hybrid DFT (HSE06) gives AlGeO3 in P-31m a calculated band gap of 5.04 eV.
DFT (r2SCAN) predicts that Ta5AlGe2 in I4/mcm (wavelength: 1240, thickness: 10) has a least plasma energy over polarisations of 2.40 eV, a ratio of the second-greatest to the greatest of the three principal plasma energies of 0.92, a reflectance at 1240 nm of 63 %, a plasmonic quality −ε1/ε2 at 1240 nm of 0.00, a lightness L* of 76 and a redness a* of -1.
DFT (r2SCAN) gives LuIrSi3(213) in I4mm a surface energy of 1.38 J/m².
DFT (r2SCAN) predicts that Pd12P2H5 in Pmm2 has a shear modulus of 48 GPa and a Young's modulus of 133 GPa.
r²SCAN+DMFT at 600 K with a fixed double counting, paramagnetic, with an assumed rate for phonons predicts that Fe3CoSi4 in P2_1 (double counting: fixed, bands: r2scan, kelvin: 600) (remark: with mostly assumed scattering) has a resistivity at 600 K by DMFT of 358 μΩ cm and a paramagnet's Seebeck coefficient at 600 K by DMFT of -30 μV/K.
DFT (r2SCAN) predicts that ZnHf2Se4 in Fd-3m has a magnetic moment of 0.00 μB per atom.
DFT (r2SCAN) predicts that TmMgS2 in Fd-3m has a ratio of the second-greatest to the greatest of the three principal plasma energies of 1, a share of sunlight that a flat surface absorbs of 55 %, a transmittance of daylight through a film 200 nm thick of 2 %, a plasmonic quality −ε1/ε2 at 555 nm of 0.00, a reflectance at 555 nm of 14 % and a contrast of the reflectance between polarisations at 555 nm of 0 points.
DFT (r2SCAN) predicts that zinc metasilicate (ZnSiO3) in Pnma has a magnetic moment of 0.00 μB per atom.